Calculated properties

optB88-vdW gives CsLi2AsBr6 (space group R-3) a softest optical mode frequency at q = 0 (negative if unstable) of 37.09 cm-1.

WC predicts that Sc4Zr2ZnGaC2 (space group I4/mmm) (remark: doubtful: it includes the strain energy of another functional's geometry) has a heat of formation of -0.6 eV/atom.

MGGAC predicts that BeMgSnSiP4 (space group I-4) has a harmonic average of the effective mass of holes over crystal directions of 0.382 m₀.

r²SCAN gives KYSSe (space group R3m, no. 160) an effective mass of electrons of 0.56 m₀.

AM05 predicts that Ca₂AuO₂Br (space group R3̄m, no. 166) has an atomic volume of 20 Å³ per atom.

PBEsol gives Li₂ScRhO₄ (space group P2/m, no. 10) a calculated minimum direct band gap of 1.285 eV.

PBEsol predicts that delafossite ScCuO₂ (space group R3̄m, no. 166) has a softest optical mode frequency at q = 0 (negative if unstable) of 133.7 cm-1.

r2SCAN+D3(BJ) gives As₂OSeS (space group P1, no. 1) a mean separation ⟨d⟩ between selenium and its 2 closest neighbors of 2.458 Å.

PBEsol predicts that LiLaYC3O9F (space group P3m1) has a static dielectric constant ε0 of 16.

WC gives RhPdCu₆ (space group P4/mmm, no. 123) (remark: doubtful) a near-Fermi-level density of states (DOS, window half-width ≈ 0.2 eV) of 0.704 states/eV per atom.

r2SCAN+D3(BJ) predicts that Cs2K2OAt2 (space group I4/mmm) has a static dielectric constant ε0 of 7.

PET-OMat-S (machine-learned potential) gives ZrPt₂Ge₃ (space group Pm, no. 6) (remark: doubtful: it relaxed to a cell whose proportions differ from the given one's by over 8%) an atomic volume of 20 Å³ per atom.

MS-PBEl gives Y3Ir2Pd (space group P4/mmm) (remark: doubtful) a near-Fermi-level density of states (DOS, window half-width ≈ 0.2 eV) of 0.479 states/eV per atom.

r2SCAN+SOC predicts that NiAs-type ScTe (space group P63/mmc) (+3% uniaxial strain along [11-20]) has an atomic volume of 26 Å³ per atom.

OFR2 gives MoGeSi (space group C2/m, no. 12) a near-Fermi-level density of states (DOS, window half-width ≈ 0.2 eV) of 0.111 states/eV per atom.

r2SCAN+D3(BJ) predicts that BeCdGeSO3 (space group P1) has a one-third of the trace of the high-frequency dielectric tensor of 4.026 and a static refractive index n(0) averaged over directions of 2.006.

SCAN predicts that Li6Ag2B (space group Fm-3m) (remark: doubtful: it includes the strain energy of another functional's geometry) has a heat of formation of 0.2 eV/atom.

HSE06 gives Ra₂CdSeO₆ (space group Fm3̄m, no. 225) a bulk elastic modulus of 121 GPa.

HISS gives La₂AsS (space group P4/mmm, no. 123) (remark: without LO-TO splitting) a highest-frequency Γ mode without LO–TO splitting of 230 cm-1.

vdW-DF-cx gives Cs₂MgSnCl₆ (space group Fm3̄m, no. 225) (remark: doubtful: it includes the strain energy of another functional's geometry) a heat of formation of -2.0 eV/atom.

r2SCAN+rVV10 gives AgNiP (space group I4/mmm) a heat of formation of -0.1 eV/atom.

rev-vdW-DF2 predicts that Zr4IrCu (space group Cmmm) has a heat of formation of -0.4 eV/atom.

SevenNet-0 (machine-learned potential) gives SrNb₂O₆ (space group C2/m, no. 12) a bulk elastic modulus of 77 GPa.

r²SCAN predicts that NbZr2C (space group Cmcm) (+2% biaxial strain in the (010) plane) (remark: without LO-TO splitting) has a highest-frequency Γ mode without LO–TO splitting of 469 cm-1.

HSE06 gives ScIn2Al (space group P4/mmm) a heat of formation of -0.4 eV/atom.

HSE06 predicts that Cu₂Ga₂Se₃S (space group C2, no. 5) (at 1 GPa) has a maximum first-shell S–neighbour separation r_max of 2.309 Å and a ΔV/V of -1.403 %.

HSE06 gives ZrCu₂Ga (space group Fm3̄m, no. 225) (-2.25% uniaxial strain along [111]) a calculated energy gap of 0.0 eV.

rVV10 predicts that Sr2Mg3O5 (space group Immm) (-0.8% uniaxial strain along [001]) has a calculated energy gap of 1.8 eV.

LDA predicts that PdPt5Ag2 (space group P2/m) (remark: doubtful: it includes the strain energy of another functional's geometry) has a mixing enthalpy with respect to R3̄m Pt₃Ag and R3̄m Pd₃Ag of -15.15 meV atom⁻¹.

r²SCAN predicts that Cd₂Sn₂BiAs₃ (space group C2, no. 5) has a bulk elastic modulus of 48 GPa.

MACE-MPA-0 (machine-learned potential) gives ordered Zn₀.₈Hg₀.₂Te (space group R3m, no. 160) an atomic volume of 31 Å³ per atom.

ωB97X gives RbCdCl₃ (space group P6₃/mmc, no. 194) (-0.75% biaxial strain in the (10-10) plane) a calculated energy gap of 9.7 eV.